Calculated properties

Within HSE, a neutral Gd-on-Cu antisite defect (Gd_Cu) in GdCu2O4 (space group I4_1/a) (28 atoms/cell) is found to have a near-Fermi-level density of states (DOS, window half-width ≈ 0.4 eV) of 0.066 states/eV per atom, a spin polarization near E_F of 99.23 %, a total spin magnetic moment of the cell of 39 μB and a largest atomic spin magnetic moment of 6.946 μB.